* a-InGaZnO₄ at a low density of 4.75 g/cm³, In atom (bonded to 5 O at 2.07 to 2.19 Å), defect-free, quenched sample 3: r2SCAN with semicore states (remark: such values missed their lab check, which had only other elements; a learned potential made the glass) ¹¹⁵In quadrupolar coupling constant C_Q 253 MHz
* slab model of the monoclinic Hf₀.₅Zr₀.₅O₂ (001) surface (P21/c, free-standing, 6 cation layers), Hf and Zr in alternate planes, with 1 HF taken up on each face per 27 Å² cell: r2SCAN+rVV10 (remark: not checked against measurements; sensitive to the arrangement of H) magnitude of the vacuum-level offset between the two faces 0.11 eV, shift in bulk-based ionization potential from the bare-slab value (averaged over both surfaces) 0.15 eV
* amorphous Ga-Zn oxide (Ga:Zn = 2:1), O atom (bonded to 1 Ga and 2 Zn at 1.80 to 1.98 Å), defect-free, quenched sample 1: r2SCAN with semicore states (remark: such values missed their lab check; a learned potential made the glass) ¹⁷O QCC (C_Q) 4.90 MHz
* gas-phase ion-pair formation e⁻ + InMe2Et → InMeEt⁺ + CH3⁻ + e⁻: PBE0-D3(BJ)//ωB97X-D3(BJ) (remark: not checked against measurements) minimum energy thermochemically required for the reaction at 0 K 8.38 eV
* the third transition state in the aqueous cleavage of the Si-Ge bond of Si(OSiH3)2(GeH3)-GeH3 (a cluster model of SiGe under its native oxide) by HF2⁻, 3 further explicit waters, etchant at 1 mol/L, associative path; at this point: H transfer: ωB97M-V/SMD//B3LYP-D4 IAO atomic charge at the Si centre 1.60 e, leaving-germanium IAO charge -0.17 e
* initially bare amorphous Al2O3, after replacing 0.9 O per nm² by 2 Cl each, 1.11 nm² cell: r2SCAN+rVV10 (remark: a rebuilt layer, which a real surface needn't reach; from a provisional projection; one patch of a glass that a learned potential made) pre-modification mean ICOHP of the back bonds to O that survive, at surface Al that becomes bonded to 1 added Cl -5.87 eV, mean ICOHP of remaining aluminum–oxygen back bonds after the modification at surface Al attached to 1 added Cl -5.65 eV
* gas-phase complex of HCl with Si(O)(OSiH₃)₂ prior to their reaction to form SiCl(OH)(OSiH₃)₂, singlet; second reactant: a molecular model of a silanone, which is an Si=O; surface modeled: silica: ωB97X-D3(BJ) S − ΣS(free reactants) at 298 K, 1 bar -120.4 J/(mol K), net Hirshfeld charge on the first reactant moiety -0.10 e
* cubic RuAl (Pm-3m, cubic), step along [010] on the Al-terminated (100) surface, unreconstructed, one layer high, from the vicinal (401) surface with terraces 11.9 Å wide, second lowest-energy edge termination in PBEsol at midway chemical potentials, whose least coordinated atom is Al with 8 neighbours, with 0.5 fewer Al atoms per period than the crystal and its terraces would have: r2SCAN+rVV10 on rescaled PBEsol geometries (remark: such dipoles came out smaller than the few measured ones) step dipole moment per repeat unit (positive when it reduces the work function) -0.639 D
* NH₂/NH-terminated amorphous Si₃N₄ (4.3 NH₂/nm², 4.3 NH/nm²), full inhibitor layer of iodoethane (bound by EtI + H* → C2H5* + HI), 1.16 nm² cell, 5.2 molecules per nm²: r2SCAN+rVV10 (remark: this method missed its lab check on layers' densities and losses; one patch of a glass that a learned potential made; the full layer is unfavourable at 200 °C and 100 Pa; the slab has a lower form; this layer may not form) average ΔE of reaction per molecule 0.25 eV, ΔE_rxn for re-adsorbing the most weakly bound molecule 0.45 eV
* wurtzite-type AlN with scandium substituted on 45.8% of the cation sites, stress-free, one quasi-random Al26Sc22N48 cell, single domain: r2SCAN meta-GGA stiffness matrix element C11 292 GPa, stiffness matrix element C12 152 GPa, stiffness matrix element C13 137 GPa, stiffness matrix element C33 148 GPa, stiffness matrix element C44 105 GPa
* surface decomposition of AlH(CH₃)₂Br* to AlH(CH₃)₂* + Br* on the Al termination of Al₃Ta(110): optB88-vdW//rev-vdW-DF2 (remark: the same calculation in rev-vdW-DF2 missed its lab check; the barrier may be too low, as DFT didn't follow the whole path) reaction barrier measured from the adsorbed reactant 0.69 eV
* boron volume diffusion in crystalline fcc rhodium: r2SCAN meta-GGA (remark: this method missed its lab check) migration barrier of the interstitial B 2.17 eV
* *CH₃CH → *CH₂CH + *H on the Al/Co-terminated CoAl(110) facet: harmonic transition-state theory on rev-vdW-DF2 (remark: this method missed its lab check on barriers) log10 of the forward rate constant in s⁻¹ at 200 °C 8.8, log10 of the forward rate constant in s⁻¹ at 300 °C 9.3, log10 of the forward rate constant in s⁻¹ at 400 °C 9.7, log10(k_rev/s⁻¹) at 300 °C, per site at unit coverages 5.4
* amorphous InGaZnO_x (In/Ga/Zn molar ratio 2/3/1), Ga atom (bonded to 4 O; 3.31 Å from the defect) at interstitial H (charge -1; as H on metal; nearest metals Ga at 1.6 Å, In at 2.2 Å, Ga at 3.0 Å, Zn at 3.0 Å and Ga at 3.3 Å): r2SCAN meta-GGA (remark: not checked against measurements; a learned potential made the glass; usually not the lowest form at this charge; includes a lasting rearrangement of the glass; without the cell's charged background, about 0.2 eV higher per unit of positive charge; with the core hole its sign may differ) Ga 1s binding energy shift in the initial-state approximation, relative to the Ga mean in the pristine film -0.10 eV, initial-state Ga 1s core-level binding energy shift relative to the same atom in the defect-free structure 0.02 eV
* rutile TiO₂ (P4₂/mnm, tetragonal), point defect Sc_Ti, with the pure elements as reservoirs: r2SCAN with HSE06 band edges (remark: not checked against measurements) energy of defect formation with the Fermi level at the gap centre 0.12 eV, energetically most favorable charge state, Fermi level halfway between VBM and CBM -1 e
* V_O at the 180° (100) DW in polar o-phase HfO₂ (Pca2_1), with the tetragonal pattern kept and the polar layers in register, charge +2, defect at (0.25, 0.75, 0.25) of the non-polar parent's cell, 3-fold O site, one defect per 51 Å² of wall, wall moving with oxygen staying in its cation tetrahedron: LDA on r2SCAN+rVV10 geometries (remark: not checked against measurements; the defect changes its form as the wall passes; a layer can be half reversed, so the wall's places are only nominal; the wall slides freely from some places; the fixed cell favours places midway through a step; depends on the cell's width; a well on the path isn't counted; uncorrected for its images' field, which can attract the wall) overall DW propagation barrier across the defect site (easier direction) 0.965 eV, E_a for domain-wall motion past the defect (overall, hard direction) 0.972 eV